Calculated properties

With harmonic transition-state theory on optB88-vdW//rev-vdW-DF2, we obtain for c-[C(CH2CH3)(O)CCHCHCH]* + O* → c-[C(CH2CH3)(O)CCCHCH]* + OH* on Ru(10-15) (remark: the same calculation in rev-vdW-DF2 missed its lab check on barriers) a lg(k_f/s⁻¹) at 200 °C, site-normalised, unit coverages of -2.8, a lg(k_f/s⁻¹) at 300 °C, site-normalised, unit coverages of 0.0, a lg(k_f/s⁻¹) at 400 °C, site-normalised, unit coverages of 2.0 and a lg(k_rev/s⁻¹) at 300 °C, site-normalised, unit coverages of 1.2. With harmonic transition-state theory on rev-vdW-DF2, we obtain for the reaction cyclo[C(CH2CH3)CH2CHCHCHCH]* → PhEt* + H* on Mo(321) (PhEt: ethylbenzene) (remark: this method missed its lab check on barriers) a decadic logarithm of the forward rate coefficient in s⁻¹ at 200 °C of 11.5, a decadic logarithm of the forward rate coefficient in s⁻¹ at 300 °C of 11.9, a decadic logarithm of the forward rate coefficient in s⁻¹ at 400 °C of 12.2 and a lg(k_rev/s⁻¹) at 300 °C, site-normalised, unit coverages of 3.9.